{"compound": "O₂Ti-II", "system": "+1% uniaxial strain along [001]", "method": "Buckingham (force field)", "E_strain [meV/atom]": 0.854, "uniaxial stress (tension positive) [GPa]": 2.735}
{"compound": "ordered Cd₀.₇₅Zn₀.₂₅Te", "space_group": "Cm", "system": "-3% biaxial strain in the (001) plane", "method": "bond-order (force field)", "E_strain [meV/atom]": 12.12, "⟨σ∥⟩ (tension positive) [GPa]": -2.019}
{"compound": "CoNi₄Si₁₀", "space_group": "I4/m", "system": "-2% biaxial strain in the (001) plane", "method": "GFN1-xTB (tight binding)", "E_strain [meV/atom]": 0.096, "⟨σ∥⟩ (tension positive) [GPa]": 0.780}
{"compound": "Ag₉InSbSn", "space_group": "P4mm", "system": "+2.4% uniaxial strain along [110], other dimensions held", "method": "SevenNet-l3i5 (machine-learned potential)", "E_strain [meV/atom]": 2.890, "uniaxial stress (tension positive) [GPa]": 1.878}